We ran PBEsol on orthorhombic Co5Al7 (Amm2) and found that its unit cell dimension a is 3.584 Å, its lattice parameter b is 5.332 Å, its cell length c is 15.68 Å, its ρ_calc is 5.359 g/cm³, its nearest-neighbor distance averaged over all atoms is 2.425 Å and its shortest bond length from Al to its first coordination sphere is 2.349 Å. When rhombohedral RhCo3Ag (R3m) is calculated with PBEsol, the calculated band gap is 0.00 eV. We ran r2SCAN+D3(BJ) on monoclinic C2I4O2Pt2 (C2/c) (-1.5% biaxial strain in the (001) plane) (remark: doubtful) and found that its effective mass of electrons is 1.98 m₀. When orthorhombic Nb3B4 (Immm) (+4.5% shear strain between [010] and [100]) is calculated with PBEsol, the mean density of states in a window of roughly ±0.2 eV centred on EF is 0.288 states/eV per atom, the energy relative to the unstrained structure is 16.96 meV per atom and the shear component of the stress tensor is 11.77 GPa. When monoclinic ordered In0.6Al0.4Sb (C2/m) is calculated with PET-MAD-S 1.6 (machine-learned potential), the ΔEf is -0.01 eV/atom. When orthorhombic MgIn2GaSn2 (Ibam) is calculated with r2SCAN, the volume per atom is 25.3 A^3/atom. When cubic MnIr3 (Pm-3m) is calculated with PBEsol, the total magnetic moment per atom is 0.50 μ_B/atom. We ran r2SCAN+rVV10 on SnTe2 (P63mc) (+3% uniaxial strain along [0001], other dimensions held) and found that its mean density of states in a window of roughly ±0.2 eV centred on EF is 0.367 states/eV per atom. We ran r2SCAN on tetragonal ordered CaZr0.5Ti0.5O3 (P4/mmm) and found that its median optical excitation energy is 7.201 eV. We ran HSE06 on Fe3CoPtNi7 (Pmmm) (+1% biaxial strain in the (001) plane) and found that its calculated band gap is 0.00 eV. We ran PBEsol on rhombohedral MgLa2SiSe6 (R-3) and found that its wavenumber of the lowest-lying optical phonon at the Brillouin zone centre (negative if imaginary) is 51.08 cm-1. We ran GLLB-SC on tetragonal CH4N2Se (P4/nmm) (at 1 GPa) and found that its effective mass of electrons is 0.96 m₀. We ran HSE06+D3(BJ) on monoclinic LaGdH2I4 (C2/m) and found that its total magnetic moment per atom is 0.88 μ_B/atom. We ran r2SCAN+D3(BJ)-ATM on orthorhombic CaCu2O3 (Pmmn) (+0.5% biaxial strain in the (001) plane) and found that its volume per atom is 12.0 A^3/atom. We ran PET-MAD-S 1.6 (machine-learned potential) on orthorhombic ordered Ba0.5Sr0.5MgAg (Cmcm) and found that its ΔEf is -0.22 eV/atom. We ran GW (G0W0 from HSE06) on orthorhombic Ag2ZnSnS4 (Ama2) and found that its calculated lowest direct band-gap energy E_dir is 1.234 eV. When tetragonal TiMoPt4Ag2 (P-4m2) is calculated with HISS, the mean density of states in a window of roughly ±0.2 eV centred on EF is 0.230 states/eV per atom, the near-EF spin polarization is 75.68 % and the maximum site-projected spin moment is 2.896 Bohr magnetons. When VTa2NiSi4 (Pmm2) (at 3 GPa) is calculated with r2SCAN, the volume per atom is 13.8 A^3/atom. When BaGa2B2O7 (Cmcm) is calculated with PBEsol, the ΔEf is -2.45 eV/atom. We ran vdW-DF2 on monoclinic PdCo2Pt5Ni2 (P2/m) (+2% uniaxial strain along [100], other dimensions held) and found that its total magnetic moment per atom is 0.68 μ_B/atom. When trigonal ordered GaP0.5Sb0.5 (P3m1) (P3m1 order with 50% unlike pairs) is calculated with HISS+SOC (remark: doubtful: it includes the strain energy of another functional's geometry), the energy measured from that of the P3m1 ordering with an unlike-pair fraction of 25% is 3.736 meV per atom. When orthorhombic TaCo2B4 (Immm) is calculated with r2SCAN, the volume per atom is 8.3 A^3/atom. When triclinic C20H20F6O4PS12 (P-1) (-1.5% uniaxial strain along [010]) is calculated with r2SCAN+D3(BJ), the mean density of states in a window of roughly ±0.4 eV centred on EF is 0.067 states/eV per atom. When monoclinic ordered Mg0.5Cd0.5Se0.75Te0.25 (C2) is calculated with PBEsol, the ΔEf is -0.81 eV/atom.